First-principles data

Compound  Symmetry  Case  Method  Remark  Result
baddeleyite-type hafnium dioxide  -  point defect $\mathrm{Co_{i}}$, spin magnetic moments of 1 and 0 μB in charge states 0 and -1, respectively  HSE06  a lower electronic state was found; such barriers missed their lab check, and real ones can be far lower  classical capture barrier from the configuration-coordinate curves (electron capture at charge 0) 0.04 eV; Marcus capture barrier (electron capture at charge 0) 0.03 eV
β-Si3N4  P63/m  interstitial Fe, net spin 2 μB at charge -2 and 1 μB at charge -3  HSE06  the same atoms are lower as another defect; may be a broken-symmetry spin state; the carrier changes its orbital on the way; such barriers missed their lab check, and real ones can be far lower  classical capture barrier from the configuration-coordinate curves (electron capture at charge -2) 0.20 eV; Marcus capture barrier (electron capture at charge -2) 0.18 eV